Calculated properties

Calculations on ZrTiN in Pmn2$_{1}$ with DFT-PBE yield a volume of 14 Å³/atom.
Calculations on TiPtNi2Si4 in Pm (on the lattice of ZrPtNi2Si4) with DFT-PBEsol yield a density of states within about 0.2 eV of the Fermi level of 0.471 states/eV per atom.
Calculations on YMnTlO$_{4}$ in P4/nmm with PBE+U yield a volume of 14 Å³/atom.
Calculations on HfSiO$_{4}$ in P2$_{1}$ with DFT-PBEsol yield a density of 7.371 g/cm³, a mean distance to the nearest neighbour of 1.778 Å, a lattice constant a of 4.573 Å, a lattice constant b of 5.040 Å, a lattice constant c of 5.293 Å and a β of the conventional cell of 91.96 °. Experimentally, HfSiO4 (zircon type (hafnon), I41/amd) has a density of 6.97 g/cm³ (synthetic).